Simulation summary

Si(111) with one H on each top Si atom, etch step (*Si)GeH(OH)2 + HF(g) → *SiH + GeHF(OH)2(g) (HF breaking the last Ge-Si back bond), 1.15 nm² supercell; r2SCAN+rVV10 (remark: this method missed its lab check on barriers); barrier height measured from the adsorbed state: 1.89 eV; transition-state energy relative to the separated reactants: 1.31 eV; transition-state energy relative to the adsorbed products: 1.84 eV
clean TiN(100) surface, reaction [C2H3O2]* + Zr(NMe2)4 → NMe2* + [C2H3O2]Zr(NMe2)3* (Zr(NMe2)4 = tetrakis(dimethylamido)zirconium) at a full inhibitor layer of acetic acid (bound by AcOH → C2H3O2* + ½ H2; 5.6 per nm²), surface cell area 1.78 nm²; rev-vdW-DF2//r2SCAN+rVV10 (remark: not checked against measurements; a higher saddle may lie on the way; an unconfirmed saddle); transition-state energy relative to the separated reactants: 1.95 eV
free-standing θ-Al₂O₃(001) slab (C2/m) with 6 cation layers, indexed on a 11.8 × 2.9 × 5.6 Å cell, 2×1 cell, with 1 × (3 O replaced by 2 N) on each face per 34 Å² cell; r2SCAN+rVV10 (remark: not checked against measurements); mean bond length of N bound to 4 cations (inside the film): 1.85 Å; mean Bader charge of N bound to 4 cations (inside the film): -2.37 e
W(110) (clean surface), ordered monolayer of the thiol C2H6S (R-SH → RS* + ½ H2, R = ethyl), molecular coverage 3.54 nm⁻², 1 per periodic cell; BEEF-vdW on rev-vdW-DF2 geometries (remark: this kind of calculation missed its lab check; such changes were mostly too negative); work function shift ΔΦ on coating: -1.76 eV